Simulation summary

InGa3C3 (P-6m2), (11-20) surface, 5.2 Å film / WC / average DOS within approximately ±0.2 eV of the Fermi level: 0.442 states/eV per atom
TiMoNH (R3m), (11-20) surface, 7.4 Å film / DFT (LDA) / average DOS within approximately ±0.2 eV of the Fermi level: 0.602 states/eV per atom
ZrTiSiGe (P21/m, No. 11) / DFT-PBE / average DOS within approximately ±0.2 eV of the Fermi level: 0.392 states/eV per atom
SrPdPtAs2 (P4/nmm, No. 129) / DFT-PBE / average DOS within approximately ±0.2 eV of the Fermi level: 0.558 states/eV per atom
platinum (111), thickness t = 11.5 Å / DFT-PBE / average DOS within approximately ±0.2 eV of the Fermi level: 2.070 states/eV per atom
RePtS2Te2 (110) (Imm2, No. 44), thickness t = 15.3 Å / DFT-PBE / average DOS within approximately ±0.2 eV of the Fermi level: 0.402 states/eV per atom
VCrMo2N4 (P-3m1, No. 164) / revPBE (remark: doubtful) / average DOS within approximately ±0.2 eV of the Fermi level: 0.594 states/eV per atom
orthorhombic osmium diboride (100) (Pmmn, No. 59), thickness t = 4.3 Å / DFT-PBE / average DOS within approximately ±0.2 eV of the Fermi level: 0.355 states/eV per atom
dinickel germanide (11-20) (P63/mmc, No. 194), thickness t = 4.0 Å / DFT-PBE / average DOS within approximately ±0.2 eV of the Fermi level: 1.050 states/eV per atom
Ni2GeSi (P21) / RPBE / average DOS within approximately ±0.2 eV of the Fermi level: 0.352 states/eV per atom
Ra, (110) film, about 11 Å thick, with Hf for the outermost Ra / DFT-r2SCAN / average DOS within approximately ±0.2 eV of the Fermi level: 1.895 states/eV per atom
Ti2SiGe (100) (C2/m, No. 12), thickness t = 4.3 Å / DFT-PBEsol / average DOS within approximately ±0.2 eV of the Fermi level: 0.544 states/eV per atom
hcp Ag (P63/mmc) / rev-vdW-DF2 / average DOS within approximately ±0.2 eV of the Fermi level: 0.294 states/eV per atom
Ni2B (I4/mcm), (100) surface, 4.9 Å film / DFT-r2SCAN / average DOS within approximately ±0.2 eV of the Fermi level: 0.578 states/eV per atom
Li6AgZn (10-10) (R-3m, No. 166), thickness t = 5.2 Å / DFT-PBE (remark: doubtful) / average DOS within approximately ±0.2 eV of the Fermi level: 0.438 states/eV per atom
LaCoSi (P4/nmm, No. 129) / DFT (LDA) / average DOS within approximately ±0.2 eV of the Fermi level: 0.628 states/eV per atom / near-EF spin polarization: 21.01 % / largest on-site spin moment: 0.316 Bohr magnetons